When a Mn interstitial defect in 1T-hafnium disulfide is calculated with r2SCAN+rVV10, the nearest-neighbor Mn-S distance (charge state +2) is 2.53 Å and the nearest-neighbor Mn-S distance (charge state +1) is 2.54 Å.
When substitutional Mn on the Pb site in galena (lead sulfide) is calculated with HSE, the nearest-neighbor Mn-S distance (charge state 0) is 2.54 Å and the displacement of Mn from the lattice site in charge state 0 is 0.35 Å.
We ran DD-RSH-CAM on a Mn interstitial defect in zinc-blende ZnS and found that its nearest-neighbor Mn-S distance (charge state +2) is 2.36 Å and its nearest-neighbor Mn-S distance (charge state +1) is 2.34 Å.